Calculated properties

1. GaP (F-43m), slip by 1/2[1-10] on (111), in the shuffle set, with 2×10²⁰ free electrons per cm³: DFT (r2SCAN) slip vector length 3.855 Å
2. ScAl3 (Pm-3m), freestanding [110]-oriented nanowire, 0.78 nm in diameter,, 16 atoms/cell, cell formula Al12Sc4, 300 K, I ∥ wire axis: RPBE on rescaled r2SCAN geometries (remark: not checked against measurements; functionals differ widely on its moments; its moments gain little, and may vanish with more k-points) ballistic conductance (Fermi level shifted by -0.2 eV) 3.16 G₀, ballistic conductance (Fermi level shifted by -0.1 eV) 3.36 G₀, ballistic conductance (Fermi level shifted by +0.1 eV) 4.99 G₀, ballistic conductance (Fermi level shifted by +0.2 eV) 5.01 G₀